InTi2N(11-20) surface (R3m), 6.1 Å thick layer
functional: HSE
D(E) averaged from about 0.2 eV below to about 0.2 eV above EF: 0.408 states/eV per atom

ordered CrSn0.5Si1.5 (C2)
functional: r²SCAN
formation enthalpy: 0.2 eV per atom

BiBaS2F(100) surface (P4/nmm), 6.3 Å thick layer
functional: HSE
surface energy σ: 0.6 J/m²

Sn2Pb4Te5Se (C2/m)
functional: WC
remark: doubtful
hole conductivity effective mass (directional harmonic mean): 0.095 m_0

MgSeO4(100) surface (I-4), 8.1 Å thick layer
functional: HSE
CBM depth below vacuum: 4.2 eV

Zn3MgSeTe3 (Pmm2), neutral interstitial Mg (Mg_i), calculated in a cell of 32 atoms
functional: PBEsol0
calculated max. energy gap near EF: 1.873 eV
calculated gap between the highest occupied and lowest unoccupied levels: 1.873 eV

Ti2MoCu (P4/mmm), (110) surface, 8.9 Å film
functional: vdW-DF2
D(E) averaged from about 0.2 eV below to about 0.2 eV above EF: 1.042 states/eV per atom

In3Pd12W (P4/mmm), neutral In on the Pd site (In_Pd) (site 1 of 5), 32-atom supercell, elemental reference states
functional: r²SCAN
ΔEf: 0.8 eV

Ru5CuAl6 (Immm), neutral N interstitial, 24-atom cell
functional: AM05
D(E) averaged from about 0.4 eV below to about 0.4 eV above EF: 0.406 states/eV per atom

Al2Ta4CN (P-3m1)
functional: DFT-LDA
D(E) averaged from about 0.2 eV below to about 0.2 eV above EF: 0.267 states/eV per atom

PdIr2Fe(11-20) surface (R3m), 4.0 Å thick layer
functional: HISS
remark: doubtful: it includes the strain energy of another functional's geometry
surface energy σ: 2.2 J/m²

Mo3W6Nb2(110) surface (C2/m), 13.2 Å thick layer
functional: r²SCAN
D(E) averaged from about 0.2 eV below to about 0.2 eV above EF: 0.609 states/eV per atom

Zr2ZnSi (Amm2), (010) surface, 9.5 Å film
functional: r2SCAN+D3(BJ)
work function Φ: 3.8 eV

InSc6YN8 (P4/mmm), neutral vacancy on the Sc sublattice (V_Sc) (site 2 of 3), calculated in a cell of 32 atoms
functional: GGA-PBEsol
remark: doubtful
total magnetic moment per cell: 0.470 μ_B
largest local spin magnetic moment μ_spin: 0.071 μ_B

BiY2Te (R-3m), S at the Te position (S_Te), 1-in-7 replacement
functional: GGA-PBEsol
D(E) averaged from about 0.4 eV below to about 0.4 eV above EF: 0.382 states/eV per atom

MoTaS2Se2 (Pmc21)
functional: r2SCAN+D3(BJ)
D(E) averaged from about 0.4 eV below to about 0.4 eV above EF: 0.469 states/eV per atom